{"formula": "a-In–Ga–Zn–O with cation ratio In:Ga:Zn = 4:2:3", "case": "In atom (neighbours O at 2.10, 2.11, 2.16, 2.38 and 2.40 Å; H at 1.88 Å; nearest metal Zn at 2.82 Å; 1.88 Å from the defect) at interstitial H (charge -1; as H on metal; nearest metals In at 1.9 Å, Ga at 2.0 Å, Ga at 2.1 Å, Ga at 2.8 Å and Zn at 3.4 Å)", "xc": "HSE06 ΔSCF on r2SCAN geometries", "remark": "not checked against measurements; a learned potential made the glass; usually not the lowest form at this charge; without the cell's charged background, about 0.2 eV higher per unit of positive charge", "In 3d core-level binding energy shift relative to the In average in the defect-free film [eV]": -0.12}
{"formula": "amorphous In-Ga oxide (In:Ga = 3:1)", "case": "In atom (with a share of the trapped electrons; neighbours O at 2.06, 2.16, 2.27 and 2.47 Å; nearest metal In at 2.80 Å; 3.88 Å from the defect) at interstitial H (charge -1; as a hydroxyl; nearest metals In at 2.7 Å, In at 2.7 Å, In at 2.7 Å, In at 2.8 Å and In at 2.9 Å)", "xc": "HSE06 ΔSCF on r2SCAN geometries", "remark": "not checked against measurements; a learned potential made the glass; it may ionize in a larger cell; metals trap two of the electrons, and in HSE06 such forms are almost never as stable as charge +1; without the cell's charged background, about 0.2 eV higher per unit of positive charge", "In 3d core-level binding energy shift relative to the In average in the defect-free film [eV]": -0.95}
{"formula": "amorphous In-Ga-Zn oxide (In:Ga:Zn = 4:1:1)", "case": "In atom (with a share of the trapped electrons; neighbours O at 2.16, 2.22, 2.25, 2.27 and 2.61 Å; nearest metal In at 2.73 Å; 5.83 Å from the defect) at an O vacancy holding one H (charge -1; as H on metal; the missing O was bonded to 3 In and 1 Zn; nearest metals Zn at 1.6 Å, In at 2.1 Å, In at 2.2 Å, In at 3.6 Å and In at 3.7 Å)", "xc": "r2SCAN ΔSCF", "remark": "not checked against measurements; a learned potential made the glass; it may ionize in a larger cell; metals trap two of the electrons, and in HSE06 such forms are almost never as stable as charge +1; includes a lasting rearrangement of the glass; without the cell's charged background, about 0.2 eV higher per unit of positive charge", "In 3d core-level binding energy shift relative to the In average in the defect-free film [eV]": -0.15}
{"formula": "amorphous InGaZnO₄ with a low mass density of 5.53 g cm⁻³", "case": "In atom (neighbours O at 2.08, 2.12, 2.15, 2.22 and 2.31 Å; H at 1.91 Å; nearest metal Zn at 3.12 Å; 1.91 Å from the defect) at an O vacancy holding two H (charge +2; as one H on metal and a hydroxyl; the missing O was bonded to 4 In; nearest metals In at 2.3 Å, In at 2.3 Å, In at 2.3 Å, In at 2.6 Å and Ga at 3.6 Å)", "xc": "HSE06 ΔSCF on r2SCAN geometries", "remark": "not checked against measurements; a learned potential made the glass; without the cell's charged background, about 0.2 eV higher per unit of positive charge", "In 3d core-level binding energy shift relative to the In average in the defect-free film [eV]": 0.23}
{"formula": "amorphous indium-gallium oxide (1:2 In:Ga)", "case": "In atom (neighbours O at 2.12, 2.15, 2.19, 2.20 and 2.35 Å; H at 1.97 Å; nearest metal Ga at 3.02 Å; 1.97 Å from the defect) at an O vacancy holding two H (charge 0; as two H on metals; the missing O was bonded to 1 In and 2 Ga; nearest metals Ga at 1.9 Å, In at 2.4 Å, In at 3.1 Å, Ga at 3.3 Å and Ga at 3.4 Å)", "xc": "r2SCAN ΔSCF", "remark": "not checked against measurements; a learned potential made the glass; includes a lasting rearrangement of the glass", "In 3d core-level binding energy shift relative to the In average in the defect-free film [eV]": -0.49}
{"formula": "CuAu-type InGaAs₂", "case": "silicon incorporated on the gallium sublattice (Si_{Ga}), In and Ga in alternate (001) planes (the real alloy is mostly random), charge +1, atom: In with 4 As at 2.62 to 2.66 Å, 4.2 Å from the defect", "xc": "r2SCAN ΔSCF", "remark": "such values missed their lab check, which had only other elements; one k-point can split like atoms by about 0.3 eV", "In 3d BE shift vs. pristine crystal [eV]": 0.25, "In 3d BE shift due to initial-state effects, relative to the perfect lattice [eV]": 0.26, "core-hole screening component of the indium 3d XPS chemical shift vs. the defect-free crystal [eV]": -0.01}
{"formula": "amorphous In-Ga oxide (In:Ga = 2:1)", "case": "In atom (neighbours O at 2.17, 2.23, 2.23, 2.25 and 2.29 Å; H at 1.86 Å; nearest metal In at 3.19 Å; 1.86 Å from the defect) at an O vacancy holding two H (charge 0; as two H on metals; the missing O was bonded to 4 In; nearest metals In at 2.1 Å, In at 2.2 Å, In at 2.6 Å, In at 2.6 Å and In at 3.5 Å)", "xc": "r2SCAN ΔSCF", "remark": "not checked against measurements; a learned potential made the glass", "In 3d core-level binding energy shift relative to the In average in the defect-free film [eV]": 0.17}
{"formula": "amorphous In-Zn oxide (In:Zn = 1:2)", "case": "In atom (with a share of the trapped electrons; neighbours O at 2.08, 2.13, 2.20 and 2.26 Å; nearest metal In at 2.82 Å; 4.81 Å from the defect) at an O vacancy holding one H (charge -1; as H on metal; the missing O was bonded to 1 In and 2 Zn; nearest metals Zn at 1.8 Å, Zn at 2.0 Å, In at 2.2 Å, In at 3.2 Å and Zn at 3.3 Å)", "xc": "HSE06 ΔSCF on r2SCAN geometries", "remark": "not checked against measurements; a learned potential made the glass; it may ionize in a larger cell; metals trap two of the electrons, and in HSE06 such forms are almost never as stable as charge +1; without the cell's charged background, about 0.2 eV higher per unit of positive charge", "In 3d core-level binding energy shift relative to the In average in the defect-free film [eV]": -0.36}
{"formula": "amorphous HfO2 on amorphous InGaZnO4", "case": "In atom (bonded to 5 O at 2.07 to 2.21 Å; 2.6 Å from the defect's centre; 4.5 Å into the amorphous InGaZnO4 from the interface) at an O vacancy (charge +2; 5.2 Å into the amorphous InGaZnO4 from the interface) in a stack", "xc": "r2SCAN ΔSCF on HSE06 geometries", "remark": "atoms' shifts narrowly missed their lab check; one small model of the interface; includes a wider rearrangement of the stack; atoms move off their sites", "In 3d core-level shift relative to the same atom in the defect-free structure [eV]": 0.52}
{"formula": "a-In–Ga–Zn–O with cation ratio In:Ga:Zn = 2:1:1", "case": "In atom (neighbours O at 2.06, 2.09, 2.12 and 2.30 Å; H at 1.85 Å; nearest metal Ga at 3.11 Å; 1.85 Å from the defect) at an O vacancy holding two H (charge 0; as two H on metals; the missing O was bonded to 4 In; nearest metals In at 1.9 Å, In at 2.4 Å, In at 2.6 Å, In at 3.5 Å and In at 3.6 Å)", "xc": "LAK ΔSCF on r2SCAN geometries", "remark": "not checked against measurements; a learned potential made the glass; includes a lasting rearrangement of the glass", "In 3d core-level binding energy shift relative to the In average in the defect-free film [eV]": 0.11}
{"formula": "a-In–Ga–Zn–O with cation ratio In:Ga:Zn = 3:1:2", "case": "In atom (neighbours O at 2.04, 2.05, 2.10, 2.21 and 2.30 Å; nearest metal In at 3.06 Å; 2.0 Å from the defect) at an O vacancy (charge +2; the missing O was bonded to 4 In; nearest metals In at 2.0 Å, In at 2.3 Å, In at 2.4 Å, In at 2.4 Å and Ga at 3.3 Å)", "xc": "LAK ΔSCF on r2SCAN geometries", "remark": "not checked against measurements; a learned potential made the glass; includes a lasting rearrangement of the glass; without the cell's charged background, about 0.2 eV higher per unit of positive charge", "In 3d core-level binding energy shift relative to the In average in the defect-free film [eV]": 0.37}
{"formula": "a-In–Ga–Zn–O with cation ratio In:Ga:Zn = 2:2:1", "case": "In atom (neighbours O at 2.11, 2.12, 2.14, 2.17 and 2.18 Å; nearest metal Zn at 3.13 Å; 3.02 Å from the defect) at interstitial H (charge +1; as a hydroxyl; nearest metals In at 2.5 Å, In at 2.7 Å, In at 2.7 Å, In at 2.7 Å and Zn at 2.7 Å)", "xc": "LAK ΔSCF on r2SCAN geometries", "remark": "not checked against measurements; a learned potential made the glass; includes a lasting rearrangement of the glass; without the cell's charged background, about 0.2 eV higher per unit of positive charge", "In 3d core-level binding energy shift relative to the In average in the defect-free film [eV]": 0.14}
{"formula": "a-In–Ga–Zn–O with cation ratio In:Ga:Zn = 3:1:1", "case": "In atom (neighbours O at 2.14, 2.18, 2.24, 2.27 and 2.36 Å; H at 1.80 Å; nearest metal Ga at 3.04 Å; 1.8 Å from the defect) at an O vacancy holding one H (charge -1; as H on metal; the missing O was bonded to 3 In; nearest metals In at 1.8 Å, In at 1.9 Å, In at 2.1 Å, Ga at 3.5 Å and In at 3.7 Å)", "xc": "HSE06 ΔSCF on r2SCAN geometries", "remark": "not checked against measurements; a learned potential made the glass; it may ionize in a larger cell; metals trap two of the electrons, and in HSE06 such forms are almost never as stable as charge +1; without the cell's charged background, about 0.2 eV higher per unit of positive charge", "In 3d core-level binding energy shift relative to the In average in the defect-free film [eV]": -0.05}
{"formula": "amorphous indium-zinc oxide (5:1 In:Zn)", "case": "In atom (neighbours O at 2.14, 2.16, 2.17, 2.25, 2.25 and 2.29 Å; nearest metal In at 3.08 Å; 2.72 Å from the defect) at interstitial H (charge +1; as a hydroxyl; nearest metals In at 2.6 Å, In at 2.7 Å, In at 2.7 Å, In at 2.8 Å and In at 3.0 Å)", "xc": "LAK ΔSCF on r2SCAN geometries", "remark": "not checked against measurements; a learned potential made the glass; without the cell's charged background, about 0.2 eV higher per unit of positive charge", "In 3d core-level binding energy shift relative to the In average in the defect-free film [eV]": 0.37}
{"formula": "a-In–Ga–Zn–O with cation ratio In:Ga:Zn = 5:1:6", "case": "In atom (with a share of the trapped electrons; neighbours O at 2.10, 2.10 and 2.13 Å; nearest metal In at 2.86 Å; 1.85 Å from the defect) at an O vacancy (charge 0; the missing O was bonded to 2 In and 2 Zn; nearest metals Zn at 1.7 Å, In at 1.8 Å, In at 2.0 Å, Zn at 2.4 Å and Zn at 3.1 Å)", "xc": "LAK ΔSCF on r2SCAN geometries", "remark": "not checked against measurements; a learned potential made the glass", "In 3d core-level binding energy shift relative to the In average in the defect-free film [eV]": -0.05}
{"formula": "amorphous In-Zn oxide (In:Zn = 1:1)", "case": "In atom (neighbours O at 2.10, 2.12, 2.13, 2.31 and 2.41 Å; H at 1.82 Å; nearest metal Zn at 3.11 Å; 1.82 Å from the defect) at interstitial H (charge -1; as H on metal; nearest metals In at 1.8 Å, In at 2.0 Å, In at 2.9 Å, In at 2.9 Å and In at 3.0 Å)", "xc": "r2SCAN ΔSCF", "remark": "not checked against measurements; a learned potential made the glass; usually not the lowest form at this charge; without the cell's charged background, about 0.2 eV higher per unit of positive charge", "In 3d core-level binding energy shift relative to the In average in the defect-free film [eV]": -0.40}
{"formula": "amorphous In-Ga-Zn oxide (In:Ga:Zn = 5:1:3)", "case": "In atom (with a share of the trapped electrons; neighbours O at 2.12, 2.13, 2.14 and 2.19 Å; nearest metal In at 3.02 Å; 1.69 Å from the defect) at an O vacancy (charge 0; the missing O was bonded to 4 In; nearest metals In at 1.7 Å, In at 1.9 Å, In at 2.1 Å, In at 2.6 Å and Zn at 3.2 Å)", "xc": "LAK ΔSCF on r2SCAN geometries", "remark": "not checked against measurements; a learned potential made the glass; it may ionize in a larger cell", "In 3d core-level binding energy shift relative to the In average in the defect-free film [eV]": -0.42}
{"formula": "cubic indium oxide", "case": "selenium incorporated on the oxygen sublattice (Se_{O}), charge 0, atom: In with 5 O at 2.08 to 2.24 Å and 1 Se at 2.49 Å, 2.5 Å from the defect", "xc": "HSE06 ΔSCF on r2SCAN geometries", "remark": "such values missed their lab check, which had only other elements", "indium 3d core-electron binding energy minus its value at the same site in the defect-free lattice [eV]": 0.12, "In 3d binding energy minus its site-averaged value in the defect-free lattice [eV]": 0.08}
{"formula": "a-In–Ga–Zn–O with cation ratio In:Ga:Zn = 1:3:6", "case": "In atom (neighbours O at 2.11, 2.14, 2.18, 2.22, 2.23 and 2.30 Å; nearest metal Zn at 3.13 Å; 2.89 Å from the defect) at interstitial H (charge +1; as a hydroxyl; nearest metals Ga at 2.3 Å, Zn at 2.5 Å, In at 2.6 Å, In at 2.9 Å and Ga at 2.9 Å)", "xc": "HSE06 ΔSCF on r2SCAN geometries", "remark": "not checked against measurements; a learned potential made the glass; without the cell's charged background, about 0.2 eV higher per unit of positive charge", "In 3d core-level binding energy shift relative to the In average in the defect-free film [eV]": 0.13}
{"formula": "a-In–Ga–Zn–O with cation ratio In:Ga:Zn = 10:1:1", "case": "In atom (with a share of the trapped electrons; neighbours O at 2.03, 2.15, 2.16 and 2.29 Å; nearest metal In at 3.01 Å; 1.93 Å from the defect) at an O vacancy (charge 0; the missing O was bonded to 4 In; nearest metals In at 1.9 Å, In at 2.1 Å, In at 2.3 Å, In at 2.3 Å and In at 3.4 Å)", "xc": "r2SCAN ΔSCF", "remark": "not checked against measurements; a learned potential made the glass", "In 3d core-level binding energy shift relative to the In average in the defect-free film [eV]": -0.35}
{"formula": "amorphous In-Ga oxide (In:Ga = 1:1)", "case": "In atom (with a share of the trapped electrons; neighbours O at 2.11, 2.16, 2.24, 2.25 and 2.28 Å; nearest metal In at 2.91 Å; 2.39 Å from the defect) at an O vacancy holding one H (charge -1; as H on metal; the missing O was bonded to 3 In and 1 Ga; nearest metals In at 2.0 Å, Ga at 2.1 Å, In at 2.2 Å, In at 2.4 Å and Ga at 3.2 Å)", "xc": "r2SCAN ΔSCF", "remark": "not checked against measurements; a learned potential made the glass; it may ionize in a larger cell; metals trap two of the electrons, and in HSE06 such forms are almost never as stable as charge +1; without the cell's charged background, about 0.2 eV higher per unit of positive charge", "In 3d core-level binding energy shift relative to the In average in the defect-free film [eV]": -0.57}
{"formula": "amorphous indium-zinc oxide (1:3 In:Zn)", "case": "In atom (with a share of the trapped electrons; neighbours O at 2.20, 2.21, 2.23, 2.26 and 2.39 Å; nearest metal Zn at 2.88 Å; 1.75 Å from the defect) at an O vacancy (charge 0; the missing O was bonded to 2 In and 2 Zn; nearest metals In at 1.7 Å, Zn at 2.3 Å, In at 2.5 Å, Zn at 2.6 Å and Zn at 3.1 Å)", "xc": "LAK ΔSCF on r2SCAN geometries", "remark": "not checked against measurements; a learned potential made the glass; it may ionize in a larger cell; includes a lasting rearrangement of the glass", "In 3d core-level binding energy shift relative to the In average in the defect-free film [eV]": -0.61}
{"formula": "amorphous In-Ga-Zn oxide (In:Ga:Zn = 2:3:1)", "case": "In atom (neighbours O at 2.06, 2.10, 2.14, 2.33 and 2.54 Å; nearest metal Ga at 3.12 Å; 3.83 Å from the defect) at an O vacancy (charge +2; the missing O was bonded to 2 In, 1 Ga and 1 Zn; nearest metals Ga at 1.7 Å, Zn at 2.1 Å, In at 2.4 Å, In at 2.5 Å and In at 3.5 Å)", "xc": "r2SCAN ΔSCF", "remark": "not checked against measurements; a learned potential made the glass; includes a lasting rearrangement of the glass; without the cell's charged background, about 0.2 eV higher per unit of positive charge", "In 3d core-level binding energy shift relative to the In average in the defect-free film [eV]": 0.89}
{"formula": "a-In–Ga–Zn–O with cation ratio In:Ga:Zn = 2:1:2", "case": "In atom (with a share of the trapped electrons; neighbours O at 2.02, 2.08, 2.13 and 2.44 Å; nearest metal Zn at 2.72 Å; 2.02 Å from the defect) at an O vacancy (charge 0; the missing O was bonded to 1 In and 3 Zn; nearest metals Zn at 1.5 Å, Zn at 1.6 Å, In at 2.0 Å, Zn at 3.1 Å and Ga at 3.6 Å)", "xc": "HSE06 ΔSCF on r2SCAN geometries", "remark": "not checked against measurements; a learned potential made the glass", "In 3d core-level binding energy shift relative to the In average in the defect-free film [eV]": -0.23}